Calculated properties

We ran r²SCAN+SOC on Mo2IrO6 (space group P-3m1) (at 7.5 GPa) (remark: not the ground state) and found that its electronic DOS in a window of about ±0.2 eV centered on the Fermi energy is 0.189 states/eV per atom, its maximum site-projected spin moment is 1.765 Bohr magnetons and its maximum absolute site-resolved orbital moment m_orb is 0.056 Bohr magnetons.
When C15 ZrMo2 (space group Fd-3m) is calculated with r²SCAN+rVV10, the electronic DOS in a window of about ±0.2 eV centered on the Fermi energy is 0.515 states/eV per atom.
We ran rev-vdW-DF2 on Hf3Mn4Al (space group R-3m) and found that its electronic DOS in a window of about ±0.2 eV centered on the Fermi energy is 0.996 states/eV per atom, its electron spin polarization in an energy window around EF is -81.83 % and its maximum site-projected spin moment is 1.929 Bohr magnetons.
We ran r2SCAN meta-GGA on WAsBi (space group I4/mmm) and found that its electronic DOS in a window of about ±0.2 eV centered on the Fermi energy is 0.670 states/eV per atom.